Within HSE06 ΔSCF on r²SCAN+rVV10 geometries, a surface Ge atom (bonded to 2 Ge, and to C of the adsorbate; 0.6 Å below the adsorbate-free surface's top heavy atom) beside reacted CH2 (inserted into a surface Ge-Ge bond) on unpassivated germanium (100) in the p(2×2) tilted-dimer structure (θ = 0.78 nm⁻²) (remark: a 3p hole stands in for the 3d one; other products may be lower; less sure, as electrons probably drifted into a level that the hole pulls down) is found to have a Ge 3d5/2 BE (vs. E_vac of the adsorbate-free surface, one-point calibration to experiment) of 34.20 eV and a Ge 3d5/2 chemical shift referenced to the substrate's own Ge 3d5/2 line of 0.38 eV.